{"compound": "MnNi3Zn2", "space_group": "P-3m1", "method": "GGA-PBEsol", "density of states N(E) averaged over approximately E_F ± 0.4 eV [states/eV per atom]": 0.559, "spin polarisation near the Fermi level [%]": -17.78, "largest on-site spin moment [μB]": 3.254}